crystal, space group, functional, remark, mixing energy relative to BeO and BeTe in the P63mc structure [meV/atom]
Be2TeO, No. 8, r2SCAN, doubtful: the cell and its end members may not have kept one structure, 322.1
Be6TeO5, P31m, r2SCAN, doubtful: the cell and its end members may not have kept one structure, 435.5